DFT results

β-Si$_{3}$N$_{4}$(0001) with 6.0 × 10¹⁴ Si-H and 6.0 × 10¹⁴ NH cm⁻², etch step (*N)2(*NH)SiH + HF(g) + HF(g) → (*N)(*NH)SiHF + *NH + HF(g) (HF breaking the Si-N back bond (to *N), with a second HF as the proton's relay), 1.50 nm² slab model by r2SCAN+rVV10 (remark: not checked against measurements; a better way to the gas may need less) → desorption energy of the gaseous product 0.40 eV
zinc-blende GaSb (space group F-43m, #216), Ga vacancy (V$_{Ga}$), lowest-energy configuration for each charge state by DD-r2SCAN (remark: not checked against measurements) → isotropic principal value of the elastic dipole (positive if it expands the crystal) (charge -3, Fermi level at the valence band top) -6.7 eV
isolated Zn adatom at the B-type step (triangular microfacet) on Ti(0001) by transition-state theory on RPBE with PBEsol's prefactor (remark: the same calculation in r2SCAN+rVV10 missed its lab check on barriers) → rate per path of descending the step by a hop (25 °C) 830 s⁻¹, rate per path of descending the step by a hop (100 °C) 69000 s⁻¹, rate per path of descending the step by a hop (250 °C) 1.1e+07 s⁻¹, rate per path of descending the step by a hop (400 °C) 1.8e+08 s⁻¹
4H-SiC (space group P63mc), F on C's site next to a vacancy of C, on the quasi-cubic site of C and the quasi-cubic site of C, net spin 1 μB at charge 0 and 0 μB at charge -1 by hybrid DFT (HSE06) (remark: other motions may carry the capture; the carrier changes its orbital on the way; one vibration describes it poorly; such barriers missed their lab check, and real ones can be far lower) → Marcus capture barrier (electron capture at charge 0) 0.04 eV